Simulation summary

Q: What does DFT-HSE06 give for Sc on Hf's site next to interstitial H in monoclinic HfO2 [P21/c] (in its lowest form at each charge) (remark: the pair may not be bound; not checked against measurements)?
A: The thermodynamic transition level ε(0/-2) relative to the valence band maximum at a hydrostatic volumetric strain of -1.5% is 4.426 eV, the thermodynamic transition level ε(0/-2) relative to the valence band maximum at a hydrostatic volumetric strain of +1.5% is 4.338 eV, the defect level E(0/-2) − E_v, (001) biaxial strain of +2% is 4.285 eV, the (0/-2) charge transition level above the VBM at -1% strain under uniaxial stress along [100] is 4.429 eV and the (0/-2) charge transition level above the VBM at +1% strain under uniaxial stress along [100] is 4.317 eV.